* clean tungsten (110) surface, HfCl4 adsorbed on a full inhibitor layer of CF3C2H4SH (bound by CF3C2H4SH → C3H4SF3* + ½ H2; 6.1 per nm²), less one molecule per cell,, in-plane cell area 1.48 nm²: r²SCAN+rVV10 (remark: the reference layer relaxed to a lower form) shortest distance from the molecule's Cl to an inhibitor's F 3.18 Å, height of the precursor's Hf above the undisturbed layer's top heavy atom 2.1 Å, net Bader charge of the adsorbed molecule 0.04 e
* clean copper (111) surface, HfCl4 adsorbed on a full inhibitor layer of CF3C2H4SH (bound by CF3C2H4SH → C3H4SF3* + ½ H2; 6.1 per nm²), in-plane cell area 1.48 nm²: r²SCAN+rVV10 shortest distance from the molecule's Cl to an inhibitor's F 3.26 Å, height of the precursor's Hf above the undisturbed layer's top heavy atom 3.1 Å, net Bader charge of the adsorbed molecule 0.03 e
* clean TiN(100) surface, MoCl5 adsorbed on a full inhibitor layer of CF3C2H4SH (bound by CF3C2H4SH → C3H4SF3* + ½ H2; 5.6 per nm²), in-plane cell area 1.78 nm²: r²SCAN+rVV10 shortest distance from the molecule's Cl to an inhibitor's F 3.16 Å, height of the precursor's Mo above the undisturbed layer's top heavy atom 3.4 Å, net Bader charge of the adsorbed molecule -0.05 e